DFT results

At the HSE06-D3(BJ)//r²SCAN+rVV10 level, the reaction Zr(OiPr)* + F* + iPrOH(g) → Zr(OiPr)2* + HF(g) at a top Zr atom (originally bonded to 6 F; already out on the surface, 6.4 Å from its lattice site) on ZrO2(-111) (monoclinic, fluorinated surface, 18.0 F/nm²) (on a reconstructed surface, cell area 1.33 nm²) (remark: not checked against measurements; includes a rearrangement of the surface; the last uptake includes an O atom's return to its site; the surface has many rebuilt forms, and lower ones may exist; the surface is metastable, as it has a lower form) shows an energy of reaction for ligand uptake of -0.50 eV.